Simulation summary

- BaNi₂As₄ (#71): r2SCAN meta-GGA Ba-5d N(E_F) per eV per Ba atom 0.11, Ni-3d N(E_F) per eV per Ni atom 0.38, As-4s N(E_F) per eV per As atom 0.020, As-4p N(E_F) per eV per As atom 0.20
- BiMgO₃ (#146): r2SCAN meta-GGA m_e* (∥ ab) 1.9 mₑ, electron effective mass along c 1.0 mₑ
- ordered Hf₀.₅Ti₀.₅ (#63): r2SCAN meta-GGA nearest-neighbour Ti–Ti distance 2.73 Å, nearest-neighbour Hf–Ti distance 2.93 Å
- AuAlTe₂ (#121): HSE06 hybrid DFT calculated smallest direct gap 2.02 eV, calculated band gap in the presence of spin-orbit coupling 1.86 eV, calculated direct band gap with SOC 1.86 eV